According to r²SCAN-D4/SMD//B3LYP-D4, scission of the In-O linkage in In(OH)2(H2O)-OZn(OH)(H2O)2, a cluster model for an oxide containing In, Ga, Zn or Sn such as IGZO or ITO, by the HF2⁻ anion in water (3 extra explicit H2O, [etchant] = 1 M, incoming ligand coordinates to the metal first) (remark: this method missed its lab check; includes the metal's uptake of water; the metal may hold too few waters; forms with a further bridge, which can be much lower, were left out) has a Gibbs energy of the product complex relative to the separated reactants (25 °C) of -46.3 kJ/mol.
At the r²SCAN+rVV10 level, magnesium- and hafnium-codoped wurtzite AlN, with 8.33% and 8.33% of cation sites occupied, respectively ((0001) epitaxial film, biaxial strain of -1%, alloy modelled by one Al40Mg4Hf4N48 SQS, spatially uniform P reversal passing through hexagonal BN-like layers) shows a mean travel of the anions relative to the cations of 1.178 Å and an effective charge of an anion over its travel of -2.96 e.
According to ωB97M-V/SMD//B3LYP-D4, aqueous etching of the B–O linkage of the cluster BF2-OSi(OH)3, modelling borosilicate glass, by HF2⁻ and NH4⁺ (with 3 extra water molecules treated explicitly, 1 mol L⁻¹ preassembled etchant, via an associative pathway) (remark: this method missed its lab check) has a Gibbs energy of the reactant complex relative to the separated reactants (25 °C) of 9.4 kJ/mol, a Gibbs energy of the first intermediate relative to the separated reactants (adduct, 25 °C) of -61.7 kJ/mol, a Gibbs energy of the second transition state relative to the separated reactants (H transfer, 25 °C) of -1.8 kJ/mol, a Gibbs energy of the second intermediate relative to the separated reactants (adduct, 25 °C) of -26.8 kJ/mol and a Gibbs energy of the product complex relative to the separated reactants (25 °C) of -77.3 kJ/mol.
According to r²SCAN+rVV10, lone hafnium atom on a free-standing one-layer h-BN membrane with a 21.8° pentagon/heptagon tilt grain boundary of the N-N bonded type (relaxed adsorption geometry, approach from above) has a Bader charge of Hf of 0.41 e, a Hirshfeld moment of Hf of 1.26 μB, a net spin moment of 2 μB, a shortest Hf-N distance of 2.50 Å and a shortest Hf-B distance of 2.52 Å.
At the ωB97M-V//r²SCAN+rVV10 with a CCSD(T) cluster correction level, the reaction SiH2(g) + Cl* → SiH2Cl* (insertion in a surface bond) at a surface Sn atom next to Ge on chlorine-passivated germanium (001) surface with 2×1 periodicity (in-plane supercell area 2.56 nm²) (remark: not checked against measurements; a structure isn't fully relaxed) shows an adsorption energy before reaction (negative if bound) of -1.50 eV and a reaction energy (from the separated reactants to the product) of -3.10 eV.
At the TASK on r²SCAN geometries level, ZnSe (F-43m) with Li on 3.12% of the Zn sites (6.9×10²⁰ cm⁻³) (periodic array of neutral dopants, at the undoped r2SCAN lattice, no spin-orbit coupling) (remark: the same calculation in HSE06 missed its lab check) shows a theoretical change in the band gap (undoped host with as many holes in jellium) of 0.019 eV, a rise of the absorption edge (undoped host with as many holes in jellium) of 0.291 eV, an optical effective mass (undoped host with as many holes in jellium) of 0.697 m_e and a unscreened plasma energy (undoped host with as many holes in jellium) of 1.17 eV.
At the r²SCAN-D4//ωB97X-D3(BJ) level, the gas-phase ligand exchange TiH3I + AlH3 → TiH4 + AlH2I (remark: not checked against measurements) shows a reaction enthalpy at 298 K of 52.9 kJ/mol.
According to ωB97X-D3(BJ), gaseous Cr(C6H6)(CO)3⁺ (doublet, cation of: (benzene)tricarbonylchromium) has a Hirshfeld charge on the Cr atom of 0.33 e, a Hirshfeld charge on the benzene ligand of 0.51 e, a least positive Hirshfeld charge on one carbonyl ligand of 0.04 e, a most positive Hirshfeld charge on one carbonyl ligand of 0.06 e, a Hirshfeld spin population on the Cr atom of 0.82 and a Hirshfeld spin population on the benzene ligand of 0.06.